First-principles data

[optPBE-vdW] KAuGe2 (P4/mmm) (remark: doubtful: the gap is so narrow that the bands may be inverted): directionally averaged hole effective mass (harmonic mean) = 0.482 m₀
[PBEsol+D3(BJ)] H6S2IBr (R3m) (remark: doubtful: it relaxed to a cell whose proportions differ from the given one's by over 8%): directionally averaged hole effective mass (harmonic mean) = 0.741 m₀, highest zone-center phonon frequency of the computed cell = 2121 1/cm
[optB88-vdW] Pb5STe4 (C2/m) (remark: doubtful): directionally averaged hole effective mass (harmonic mean) = 0.140 m₀
[DFT (LDA)] Ca4MgTe5 (Immm): directionally averaged hole effective mass (harmonic mean) = 0.291 m₀
[DFT-r2SCAN] Cd5HgS5Se (P3m1): directionally averaged hole effective mass (harmonic mean) = 0.303 m₀
[DFT-r2SCAN] CaZrP2O8 (P-3m1) (remark: doubtful): directionally averaged hole effective mass (harmonic mean) = 2.708 m₀
[r²SCAN+SOC] BeAg2SiS4 (I-4): directionally averaged hole effective mass (harmonic mean) = 0.956 m₀
[DFT-PBEsol] TlMgBiBr6 (P312): directionally averaged hole effective mass (harmonic mean) = 1.865 m₀, arithmetic mean of the Voigt and Reuss shear moduli = 6.06 GPa, VRH-averaged elastic modulus E = 16.20 GPa, elastic stiffness coefficient c11 = 32.86 GPa, elastic stiffness coefficient c12 = 19.06 GPa
[mTASK] Na2AcYSe4 (P2/m): directionally averaged hole effective mass (harmonic mean) = 0.836 m₀
[DFT-PBEsol] GdGaO3 (R3c): directionally averaged hole effective mass (harmonic mean) = 1.995 m₀, arithmetic mean of the Voigt and Reuss shear moduli = 72.03 GPa, VRH-averaged elastic modulus E = 185.4 GPa, highest zone-center phonon frequency of the computed cell = 688.5 1/cm, largest local magnetic moment (spin contribution) = 6.860 μB, ν_H = 0.287
[DFT-PBEsol] Ag2SI4 (I4/m): directionally averaged hole effective mass (harmonic mean) = 0.869 m₀, arithmetic mean of the Voigt and Reuss shear moduli = 7.97 GPa, VRH-averaged elastic modulus E = 19.85 GPa, elastic stiffness coefficient c11 = 25.34 GPa, elastic stiffness coefficient c12 = 0.11 GPa
[DFT-r2SCAN] Rb3K3Te2SSe3 (R3): directionally averaged hole effective mass (harmonic mean) = 1.839 m₀, highest zone-center phonon frequency of the computed cell = 348.6 1/cm, mixing enthalpy with respect to P3m1 RbKTeSe and P3m1 RbKSSe = 6.601 meV per atom
[DFT-PBEsol] Cs4GaBr5 (I4) (remark: doubtful): directionally averaged hole effective mass (harmonic mean) = 2.419 m₀
[DFT (LDA)] TiSi4C5 (Imm2) (remark: doubtful): directionally averaged hole effective mass (harmonic mean) = 0.936 m₀
[DFT (LDA)] Cs2BrClF4 (P2/m): directionally averaged hole effective mass (harmonic mean) = 2.821 m₀, mixing enthalpy with respect to Pnnm CsClF2 and Pnnm CsBrF2 = 1.271 meV per atom
[DFT-PBEsol] MgHgS2 (I-42d): directionally averaged hole effective mass (harmonic mean) = 0.457 m₀, arithmetic mean of the Voigt and Reuss shear moduli = 16.71 GPa, VRH-averaged elastic modulus E = 45.78 GPa, elastic stiffness coefficient c11 = 69.52 GPa, elastic stiffness coefficient c12 = 51.76 GPa, elastic stiffness coefficient c13 = 52.76 GPa
[PBEsol+SOC] ZnB2O4 (C2/c): directionally averaged hole effective mass (harmonic mean) = 1.942 m₀
[DFT-r2SCAN] Na4AuCl3 (Pm-3m) (remark: doubtful): directionally averaged hole effective mass (harmonic mean) = 1.589 m₀
[DFT-r2SCAN] Ag2Ga2S3Te (C2): directionally averaged hole effective mass (harmonic mean) = 0.369 m₀
[HLE17] Ba2CaAl2As4 (C2/m): directionally averaged hole effective mass (harmonic mean) = 0.816 m₀
[DFT-PBEsol] Ag2Cu2TiTe4 (I-42m): directionally averaged hole effective mass (harmonic mean) = 0.514 m₀, arithmetic mean of the Voigt and Reuss shear moduli = 20.41 GPa, VRH-averaged elastic modulus E = 54.39 GPa, elastic stiffness coefficient c11 = 72.87 GPa, elastic stiffness coefficient c12 = 39.76 GPa
[DFT-PBEsol] Li3NbV2Co3Al3 (Imm2) (remark: doubtful: the gap is so narrow that the bands may be inverted): directionally averaged hole effective mass (harmonic mean) = 0.378 m₀
[DFT-r2SCAN] Pb5S2Se3 (R-3m) (remark: doubtful): directionally averaged hole effective mass (harmonic mean) = 0.143 m₀
[LAK] NbV2Mn3Al6 (Imm2) (remark: doubtful): directionally averaged hole effective mass (harmonic mean) = 0.521 m₀